Simulation summary

When the Y_Hf–V_O complex at the head-to-tail 90° (011) domain wall in orthorhombic Pca21 HfO₂ (a twin that exchanges b and c, by the operation (a,c,b), charge +1, defect at (0.5, 0, 0.5) and (0.25, -0.25, 0.75) of the non-polar parent's cell, 3-fold O site, one defect per 74 Å² of wall) is calculated with r²SCAN on r²SCAN+rVV10 geometries (remark: not checked against measurements; the periodic cell distorts the wall's potential step; the wall slides freely from some places; uncorrected for its images' field, which can attract the wall), the domain-wall binding energy of the defect (positive = bound) is 0.907 eV.
When a silicon interstitial in Ni₂Al₃ in P-3m1 is calculated with RPBE + defect scattering theory (remark: not checked against measurements), the direction-averaged residual resistivity per atomic percent in the dilute limit is 9.99 μΩ cm per at.%.
We ran DFT-HSE06 on nitrogen incorporated in place of oxygen in the amorphous In₂O₃ network (mean value over the sites) (remark: a learned potential made the glass; not checked against measurements, and a related check on crystals missed; the sites that gave a value needn't be typical) and found that its reaction energy ΔE for V_O (charge 0) + ½N₂ → filled site (charge -1) with EF at the conduction band minimum (negative if favourable) is 1.13 eV and its reaction energy ΔE for V_O (charge +2) + ½N₂ → filled site (charge -1) with EF at the conduction band minimum (negative if favourable) is 2.21 eV.
When an H atom (neighbours In at 1.84 Å (which has 5 O), In at 2.23 Å (5 O); nearest O at 2.63 and 2.82 Å) at an O vacancy holding one H (charge -1; as H on metal; the missing O was bonded to 2 In and 2 Zn; nearest metals In at 2.2 Å, In at 2.2 Å, Zn at 2.5 Å, Zn at 2.9 Å and Zn at 3.0 Å) in amorphous In-Ga-Zn-O (In:Ga:Zn = 2:1:2) is calculated with DFT-r2SCAN (remark: such values missed their lab check, which had only other elements; a learned potential made the glass; it may ionize in a larger cell; metals trap two of the electrons, and in HSE06 such forms are almost never as stable as charge +1; includes a lasting rearrangement of the glass), the ²H NMR quadrupolar coupling parameter C_Q is 0.034 MHz and the η (EFG) is 0.71.
We ran PBE0-D3(BJ)//ωB97X-D3(BJ) on the pre-reactive complex for the protonolysis reaction TiCl₄ + N₂H₄ → Ti(NH₂NH)Cl₃ + HCl in the gas phase (spin multiplicity 1) (remark: not checked against measurements) and found that its relative enthalpy at 298 K (vs. separated reactants) is -74.3 kJ/mol.
We ran r²SCAN+rVV10 on SiMe3Cl adsorbed on amorphous Al2O3 with 7.2 OH per nm² (adsorbed as the whole molecule, 0.90 per square nanometre) (remark: one small patch, and a learned potential made the glass; the surface is metastable, as it has a lower form; at best metastable, as a reacted form is lower in r2SCAN+rVV10) and found that its shortest H···Cl hydrogen-bond distance (surface O-H donor) is 2.36 Å, its largest Si-Cl bond length change upon adsorption is 0.041 Å and its largest Si-C bond length change upon adsorption is -0.016 Å.
When gaseous Nb(OH)3⁺ (doublet, cation of: trihydroxoniobium) is calculated with ωB97X-D3(BJ), the charge on the Nb atom from Hirshfeld population analysis (HPA) is 1.16 e, the partial charge per OH ligand by Hirshfeld partitioning is -0.05 e, the Hirshfeld spin population on the Nb atom is 0.98 and the ρ_spin per OH ligand (Hirshfeld) is 0.01.
We ran transition-state theory on r²SCAN+rVV10 on (cyclopentadienyl)tris(dimethylamido)hafnium adsorbed on a full inhibitor layer of (dimethylamino)trimethylsilane (bound by SiMe3(NMe2) → SiC5H14N* + ½ H2; 2.0 per nm²), less one molecule per cell, on bare tungsten(110) (surface cell area 1.48 nm²) (remark: not checked against measurements; with estimated vibrations) and found that its Arrhenius activation energy Ea,des for desorption of the intact molecule, T = 250 °C is 2.27 eV, its log10 of the pre-exponential factor for molecular desorption in s⁻¹ at 250 °C is 24.0, its log10 k_des (k_des in s⁻¹) for desorption of the intact molecule at 150 °C is -3.1, its log10 k_des (k_des in s⁻¹) for desorption of the intact molecule at 250 °C is 2.1 and its log10 k_des (k_des in s⁻¹) for desorption of the intact molecule at 350 °C is 5.6.
We ran transition-state theory on r²SCAN+rVV10 on the reaction Si2H6(g) → SiH3* + SiH3* (dissociative adsorption) at two bonded surface atoms (bare Si and bare Si) on otherwise H-terminated Si(110) (1.25 nm² supercell) (remark: this method missed its lab check on barriers) and found that its log10 k (s⁻¹) for barrier crossing from the adsorbed state, 800 °C is 10.9 and its log10 k (s⁻¹) for barrier crossing from the adsorbed state, 1000 °C is 11.1.
We ran r²SCAN+rVV10 on a C atom (in a molecule with no bond to the surface; bonded to 2 H and 2 C; one of 2 alike) of intact adsorbed BuNH2 on α-cristobalite SiO2(101) with 4.9 single silanols per nm² (coverage 0.61 per nm²) and found that its shortest C–H bond length is 1.09 Å, its largest bonded C–H distance is 1.10 Å, its d_C-C is 1.52 Å and its height z (z = 0 at the top heavy atom of the adsorbate-free surface) is 1.8 Å.
When polar orthorhombic (Pca21) ZrO2 with Gd on 6.25% of the cation sites and compensating vacancies on 1.56% of the O sites ((001) film at +3% biaxial strain, one quasi-random Zr30Gd2O63 cell, uniform polarization reversal with the polar and spacer layers swapping roles) is calculated with HSE06 on r²SCAN+rVV10 geometries (remark: 4f levels left out), the computed band gap Eg (at the transition state) is 5.08 eV.
When interstitial H in a stack of monoclinic ZrO2(010) between TiN(001) electrodes (1.9 Å from the electrode's outer plane at interface 1, 9.2×10¹³ per cm²) is calculated with DFT-PBEsol (remark: one site in one model; the defect moves or rebonds away from this site), the number of electrons transferred from the defect to the electrode (Bader) is -0.30 and the Bader partial charge of H is -0.62 e.
When the reaction MoOF5* + H2 → MoHOF4* + HF on amorphous TiO2 with 4.1 OH per nm², carrying the product of O-H* + MoF6 → O-MoF5* + HF (with that O pulled off the surface in the product's settled form) (1.46 nm² cell, gas at 10 Pa) is calculated with transition-state theory on rev-vdW-DF2//r²SCAN+rVV10 (remark: not checked against measurements; one patch of a glass that a learned potential made; the precursor's own reaction is doubtful; the reference surface relaxed to a lower form; the surface rearranged as it relaxed), the log10(k_rev/s⁻¹) at 250 °C is 9.4, the Arrhenius activation energy for product desorption into the gas phase at 250 °C is 0.36 eV, the log10(k_des/s⁻¹) of the gaseous product at 250 °C is 12.5 and the log10 of the reaction probability per impingement at T = 250 °C is -17.4.
When silicon-site manganese in Si₂ON₂ in Cmc2₁ is calculated with r²SCAN with HSE06 band edges (remark: a further charge may be stable; this method missed its lab check), the most positive thermodynamically stable charge state is 1 e and the lowest thermodynamically stable charge state is -2 e.
When polar orthorhombic HfO₂ (space group 29) with cation-site Al at 6.25% and compensating O vacancies on 1.56% of the O sublattice (zero pressure, one Hf₃₀Al₂O₆₃ SQS) is calculated with DFT (LDA) (remark: not checked against measurements), the K_VRH is 221 GPa and the polycrystalline shear modulus in the Hill approximation is 99 GPa.
When a Zn atom (bonded to 4 O; 3.00 Å from the defect) at interstitial H (charge -1; as a hydroxyl; nearest metals Zn at 2.5 Å, Zn at 2.5 Å, Zn at 2.6 Å, Zn at 2.8 Å and Zn at 3.0 Å) in amorphous In-Ga-Zn-O (In:Ga:Zn = 1:3:6) is calculated with DFT-r2SCAN (remark: such values missed their lab check; a learned potential made the glass; it may ionize in a larger cell; metals trap two of the electrons, and in HSE06 such forms are almost never as stable as charge +1), the zinc-67 quadrupolar coupling C_Q is -16.6 MHz and the η (EFG) is 0.70.
We ran ωB97X-D3(BJ) on gaseous CrOCl3 (name: trichlorooxochromium) and found that its ∠(Cl–Cr–O)_max is 114 degrees.
When gaseous Ga(C5Me5)Me2⁻ (doublet, rearranged, anion of: dimethyl(pentamethylcyclopentadienyl)gallium) is calculated with ωB97X-D3(BJ), the shortest d(Ga–C) is 2.017 Å.
We ran PBE0-D3(BJ) on r²SCAN+rVV10 geometries on the reaction Al-O + H2O → Al-OH + H-O of one molecule with one Al-O bond in amorphous HfAl2O5 (at one 1.96 Å bond picked as typical, with the attacked Al bonded to 6 O, and the leaving O to 4 Al at angles of 92°, 102° and 166° to the bond) (remark: the same calculation in r2SCAN+rVV10 missed its lab check on reaction energies; a learned potential made the glass; other bonds change too; the search is unsure in glasses with a metal; the molecule falls apart with no barrier) and found that its ΔrE relative to the infinitely separated molecule and glass, negative if exoergic is 0.42 eV.
When ZrCo₃B₂ in R-3m (at the r2SCAN equilibrium geometry) is calculated with DFT-PBEsol, the ⟨vF⟩ is 3.13 ×10⁵ m/s.
When MoOCl₄* + H* → MoOCl₃* + HCl* on the Si-terminated (10-11) surface of hexagonal MoSi₂ is calculated with harmonic transition-state theory on r²SCAN+rVV10//rev-vdW-DF2 (remark: the same calculation in rev-vdW-DF2 missed its lab check on barriers; only an estimate, as no saddle converged), the log10 of the forward rate constant in s⁻¹ at 200 °C, per site at unit coverages is -9.3, the log10 of the forward rate constant in s⁻¹ at 300 °C, per site at unit coverages is -5.2, the log10 of the forward rate constant in s⁻¹ at 400 °C, per site at unit coverages is -2.4 and the log₁₀(k_−1/s⁻¹), reverse step, per site with θ = 1 for each reacting adsorbate, T = 300 °C is 2.0.
When a (111) superlattice of perovskite SrTiO3 and LaScO3 (1 and 1 cation planes in turn, stress-free, space group Pc, pseudocubic axes a ≤ b ≤ c, single domain at 0 K and fixed strain) is calculated with DFT-PBEsol (remark: the same calculation in r2SCAN+rVV10 missed its lab check; the cell is polar, so this may be a frozen ferroelectric's response; omits the quantum motion that keeps real SrTiO3 non-polar), the smallest principal component of the static permittivity tensor is 41.3, the second-largest eigenvalue of the total (electronic + ionic) dielectric tensor is 45.4 and the static dielectric constant κ along the highest-permittivity principal axis is 45.6.
We ran r²SCAN+rVV10 on hexagonal layered ZnO with the atomic layers fixed flat (epitaxial constraint: wurtzite-phase (0001), biaxial strain 0%) and found that its effective coordination number of Zn is 3.1, its mean bond length around Zn is 1.872 Å, its effective coordination number of O is 3.1 and its mean bond length around O is 1.872 Å.
We ran r²SCAN with a full core hole on an O atom (of a hydroxyl; neighbours In at 2.12 Å (which has 5 O), In at 2.21 Å (6 O), Zn at 2.36 Å (5 O); H at 0.984 Å; 0.98 Å from the defect) at interstitial H (charge +1; as a hydroxyl; nearest metals Ga at 2.5 Å, In at 2.5 Å, In at 2.5 Å, Zn at 2.7 Å and In at 3.3 Å) in amorphous In-Ga-Zn-O (In:Ga:Zn = 4:1:1) (convolved with a 1 eV broadening function, energies calibrated on the observed peak of ZnO) (remark: not checked against measurements; a learned potential made the glass) and found that its peak absorption cross section at the oxygen K edge (1st peak out of 4) is 0.92 Mb, its O K-edge XANES peak height (absolute cross section, 2nd of 4 peaks) is 1.10 Mb, its O K-edge XANES peak cross-section (peak 3 of 4) is 0.78 Mb and its O K-edge NEXAFS peak height (absolute cross section, 4th of 4 peaks) is 0.67 Mb.
When mode I cleavage on (101) in NiSi in Pnma (MnP-type, b < a < c, cleaved between atomic layers 0.71 Å apart, both faces Si-terminated) is calculated with PBEsol on rescaled r²SCAN geometries (remark: not checked against measurements), the ideal work of separation to form two surfaces relaxed with (1×1) periodicity is 4.04 J m⁻², the rigid decohesion energy (sum over both surfaces, no relaxation) is 4.37 J m⁻² and the critical stress σc for rigid cleavage, estimated at the r²SCAN peak-stress opening is 32.7 GPa.
We ran r²SCAN-D4//ωB97X-D3(BJ) on the gas-phase abstraction Ru(CH3)Cp(CO)2 + H → Ru(CH2)Cp(CO)2 + H2 (remark: the same calculation in ωB97M-V missed its lab check on transition metals' reaction enthalpies) and found that its molar reaction enthalpy ΔrH at T = 298 K is -31.8 kJ/mol.
We ran DFT-HSE06 on a substitutional fluorine impurity (F_O) in amorphous In-Ga-Zn-O of composition In:Ga:Zn = 2:2:1 (at an O site originally bonded to In at 2.12 Å, Zn at 2.13 Å, In at 2.19 Å, In at 2.25 Å, Fermi level at the conduction band minimum, against ½F2 and ½O2) (remark: a learned potential made the glass; not checked against measurements; one site in one model; includes a lasting rearrangement of the glass) and found that its E_f (q = -1) is 0.40 eV.
When Si on As's site next to a vacancy of As in zinc-blende GaAs in F-43m (charge +2) is calculated with DFT-r2SCAN (remark: such values missed their lab check; one k-point can split like atoms by about 0.3 eV), the initial-state ΔEB(As 3d), defective minus perfect crystal, for a single atom 3.5 Å from the defect centre (lower signed value of 2 site types there) is 0.44 eV, the arsenic 3d initial-state chemical shift in binding energy, referenced to the perfect lattice and averaged over the 2 atoms in the higher-valued of 2 distinct sets lying 3.5 Å from the centre of the defect is 0.52 eV, the initial-state As 3d BE shift vs. the perfect crystal (avg. of 2 atoms, 4.5 Å from defect center) is 0.28 eV, the mean As 3d BE shift vs. defect-free bulk in the initial-state approximation (2 atoms 5.3 Å from the defect centre, lower-valued of 2 groups at this distance) is 0.20 eV, the arsenic 3d initial-state chemical shift in binding energy, referenced to the perfect lattice and averaged over the 2 atoms in the higher-valued of 2 distinct sets lying 5.3 Å from the centre of the defect is 0.61 eV and the initial-state As 3d BE shift vs. the perfect crystal (avg. of 2 atoms, 5.4 Å from defect center) is 0.61 eV.
When a Zn atom (bonded to 4 O; 3.01 Å from the defect) at interstitial H (charge +1; as a hydroxyl; nearest metals Ga at 2.4 Å, In at 2.5 Å, Zn at 2.6 Å, In at 2.6 Å and Zn at 3.0 Å) in amorphous In-Ga-Zn-O (In:Ga:Zn = 2:1:1) is calculated with HSE06 on r²SCAN geometries (remark: such values missed their lab check; a learned potential made the glass), the zinc-67 quadrupolar coupling C_Q is -15.4 MHz.
We ran DD-RSH-CAM + a hydrogenic model with r²SCAN's band mass on tellurium-site arsenic in alpha-GeTe in R3m (remark: spin-orbit coupling matters here, and is left out; this method missed its lab check) and found that its trap level Et − Ev (0/−1) is 0.00 eV and its trap depth Ec − Et (0/−1) is 0.55 eV.
We ran CCSD(T)//ωB97X-D3(BJ) on the gas-phase ion-pair formation e⁻ + ReO2Me → Re(O)Me⁺ + O⁻ + e⁻ (remark: not checked against measurements; some of this molecule's thresholds have a large triples correction; a ground state's spin is unsure) and found that its thermodynamic threshold (T = 0 K) is 13.86 eV.
We ran rev-vdW-DF2 on Al(Me-amd)Cl2 adsorbed on Al/Ir-terminated IrAl(110) (Me-amd: N,N'-dimethylacetamidinate) (remark: this method missed its lab check on binding energies) and found that its ΔG_ads (harmonic approximation, 200 °C, 10 Pa) is -0.42 eV, its ΔG_ads (harmonic approximation, 300 °C, 10 Pa) is -0.07 eV and its ΔG_ads (harmonic approximation, 400 °C, 10 Pa) is 0.27 eV.